DFT results

## wurtzite CoO(0001) with 5.7 bridging OH per nm² (a model of cobalt's native oxide) versus amorphous SiO2 with 4.1 OH per nm², initial uptake of tetrakis(ethylmethylamido)hafnium with no inhibitor, precursor at 10 Pa
transition-state theory on rev-vdW-DF2//r²SCAN+rVV10 (no better than guessing on published processes) results
remark: this method missed its lab check on sticking probabilities; first steps on ideal surfaces, not a film's selectivity; one patch of a glass that a learned potential made; the slab has a lower form; this approach missed its lab check on selectivity; this method nearly closes the oxide's gap; uptake on SiO2 may be too high
log10 of the uptake rate on oxidised Co over that on SiO2 (150 °C): 0.0
log10 of the uptake rate on oxidised Co over that on SiO2 (250 °C): 0.0
log10 of the uptake rate on oxidised Co over that on SiO2 (350 °C): 0.0